Calculated properties

a shorted capacitor of wurtzite Al0.67Sc0.33N (0001) between Mo(110) electrodes, 8 cation planes thick, ordered alloy with zigzag chains of the rarer cation, bcc Mo strained to fit the film, abrupt single-domain model, with Pt in place of the metal of the electrode's first plane at its top interface, at the bottom electrode by TASK on r2SCAN+rVV10 geometries (remark: the same calculation in r2SCAN+rVV10 missed its lab check; an electrode reconstructed; includes any change in the interface's bonding) -> change in the electron barrier on polarization switching (pointing away from the electrode minus toward it) -0.34 eV
short-circuited W(110)/Pca2_1-Hf₀.₅Zr₀.₅O₂(001)/W(110) heterostructure, 8 cation planes thick, ordered alloy, bcc W strained to fit the film, abrupt single-domain model, polarization counted from cubic fluorite, with 1/6 O removed for each outermost cation at its top interface, at the top electrode by r2SCAN+rVV10 (remark: this method missed its lab check; includes any change in the interface's bonding) -> change in the electron barrier on polarization switching (pointing away from the electrode minus toward it) -0.38 eV, effective screening length -0.028 Å
Rh(111)/Pca2_1-Hf₀.₅Zr₀.₅O₂(111)/Rh(111) junction in short circuit, 6 cation planes thick, ordered alloy, fcc Rh strained to fit the film, abrupt single-domain model, polarization counted from cubic fluorite, with 1/2 N added for each outermost cation at its top interface, at the top electrode by LDA on r2SCAN+rVV10 geometries (remark: the same calculation in r2SCAN+rVV10 missed its lab check; includes any change in the interface's bonding) -> change in the electron barrier on polarization switching (pointing away from the electrode minus toward it) 0.28 eV
metal-ferroelectric-metal stack of (001)-oriented Pca2_1 HfO₂ and Co-terminated CoSi₂(001) at zero bias, 8-cation-plane slab, CoSi₂ in the fluorite structure epitaxially strained to the slab, atomically abrupt contacts, no domain walls, zero of polarization at cubic fluorite by PBEsol with a finer k-mesh on r2SCAN+rVV10 geometries (remark: the same calculation in r2SCAN+rVV10 missed its lab check; the electrode is strained by up to 5.6%; includes any change in the interface's bonding) -> change in the electron barrier on polarization switching (pointing away from the electrode minus toward it) -1.51 eV
a shorted capacitor of polar (Pca21) Hf0.5Zr0.5O2 (001) between Mo(110) electrodes, 8 cation planes thick, ordered alloy, bcc Mo strained to fit the film, abrupt single-domain model, polarization counted from cubic fluorite, with Pt in place of the metal of the electrode's first plane at its top interface, at the bottom electrode by r2SCAN+rVV10 (remark: this method missed its lab check; an electrode reconstructed; includes any change in the interface's bonding) -> change in the electron barrier on polarization switching (pointing away from the electrode minus toward it) 0.35 eV, effective screening length 0.027 Å
short-circuited Ru(0001)/Pca2_1-ZrO₂(111)/Ru(0001) heterostructure, 6 cation planes thick, hcp Ru strained to fit the film, abrupt single-domain model, polarization counted from cubic fluorite, with 1 O added for each outermost cation at its top interface, at the top electrode by TASK on r2SCAN+rVV10 geometries (remark: the same calculation in r2SCAN+rVV10 missed its lab check; includes any change in the interface's bonding) -> change in the electron barrier on polarization switching (pointing away from the electrode minus toward it) 0.37 eV
a shorted capacitor of wurtzite Al0.67Sc0.33N (0001) between Ti-ended TiN(111) electrodes, 8 cation planes thick, ordered alloy with zigzag chains of the rarer cation, rock-salt TiN strained to fit the film, abrupt single-domain model, with 1/3 H added for each outermost cation at its top interface, at the bottom electrode by r2SCAN+rVV10 (remark: this method missed its lab check; the electrode is strained by up to 5.6%; includes any change in the interface's bonding) -> change in the electron barrier on polarization switching (pointing away from the electrode minus toward it) -1.08 eV, effective screening length -0.042 Å
a shorted capacitor of tetragonal (P4mm) PbTiO3 (001) between Cu(001) electrodes, 17 cation planes thick, ending in TiO2, fcc Cu strained to fit the film, abrupt single-domain model by PBEsol with a finer k-mesh on r2SCAN+rVV10 geometries (remark: the same calculation in r2SCAN+rVV10 missed its lab check; the electrode is strained by up to 8.7%; carriers spilled into the film in r2SCAN+rVV10, so barriers and fields reflect a pinned band edge, not the interface; includes any change in the interface's bonding) -> change in the electron barrier on polarization switching (pointing away from the electrode minus toward it) 0.87 eV
a shorted capacitor of polar (Pca21) Hf0.5Zr0.5O2 (001) between Ti-ended TiN(111) electrodes, 8 cation planes thick, ordered alloy, rock-salt TiN strained to fit the film, abrupt single-domain model, polarization counted from cubic fluorite, with 1/2 O removed and 1/2 N added for each outermost cation at its top interface, at the top electrode by r2SCAN+rVV10 (remark: this method missed its lab check; includes any change in the interface's bonding) -> change in the electron barrier on polarization switching (pointing away from the electrode minus toward it) 0.58 eV, effective screening length 0.054 Å
tetragonal PbZr₀.₅Ti₀.₅O₃(001) thin film (space group P4mm) with iridium (001) top and bottom electrodes shorted together, 16 cation planes thick, ending in (Zr,Ti)O2 below and PbO above, ordered alloy, fcc Ir strained to fit the film, abrupt single-domain model, at the bottom electrode by RPBE on r2SCAN+rVV10 geometries (remark: the same calculation in r2SCAN+rVV10 missed its lab check; a band edge is near the Fermi level in r2SCAN+rVV10, so carriers may spill into the film; includes any change in the interface's bonding) -> change in the electron barrier on polarization switching (pointing away from the electrode minus toward it) 0.91 eV
a shorted capacitor of wurtzite ZnO (0001) between Hf-ended HfN(111) electrodes, 8 cation planes thick, rock-salt HfN strained to fit the film, single domain by r2SCAN+rVV10 (remark: this method missed its lab check; an interface reacted; sensitive to the k-mesh; a band edge is near the Fermi level in r2SCAN+rVV10, so carriers may spill into the film; includes any change in the interface's bonding) -> change in the electron barrier on polarization switching (pointing away from the electrode minus toward it) 0.17 eV, effective screening length 0.009 Å
polar o-phase (Pca21) Hf₀.₅Zr₀.₅O₂(001) with RuAl(110) top and bottom contacts shorted together, 8 cation planes thick, ordered alloy, CsCl-type RuAl strained to fit the film, abrupt single-domain model, polarization counted from cubic fluorite, with 1/2 O added and 1/2 H added for each outermost cation at its top interface, at the bottom electrode by r2SCAN+rVV10 (remark: this method missed its lab check; includes any change in the interface's bonding) -> change in the electron barrier on polarization switching (pointing away from the electrode minus toward it) -0.08 eV, effective screening length -0.006 Å
Pt(111)/Pca2_1-Hf₀.₅Zr₀.₅O₂(111)/Pt(111) junction in short circuit, 6 cation planes thick, ordered alloy, fcc Pt strained to fit the film, abrupt single-domain model, polarization counted from cubic fluorite, with Al in place of all the outermost cations and 1/2 O removed for each outermost cation at its top interface, at the bottom electrode by RPBE on r2SCAN+rVV10 geometries (remark: the same calculation in r2SCAN+rVV10 missed its lab check; an electrode reconstructed; includes any change in the interface's bonding) -> change in the electron barrier on polarization switching (pointing away from the electrode minus toward it) 0.10 eV
short-circuited W(110)/Pca2_1-ZrO₂(001)/W(110) heterostructure, 8 cation planes thick, bcc W strained to fit the film, abrupt single-domain model, polarization counted from cubic fluorite, with 1 O added for each outermost cation at its top interface, at the top electrode by r2SCAN+rVV10 (remark: this method missed its lab check; includes any change in the interface's bonding) -> change in the electron barrier on polarization switching (pointing away from the electrode minus toward it) 0.64 eV, effective screening length 0.054 Å
short-circuited Rh(111)/Pca2_1-HfO₂(001)/Rh(111) heterostructure, MFM stack with abrupt interfaces, single-domain FE of 8 cation layers, FCC rhodium strained to the FE lattice, P counted from nonpolar cubic fluorite by LDA on r2SCAN+rVV10 geometries (remark: the same calculation in r2SCAN+rVV10 missed its lab check; the electrode is strained by up to 5.8%; includes any change in the interface's bonding) -> change in the electron barrier on polarization switching (pointing away from the electrode minus toward it) -0.66 eV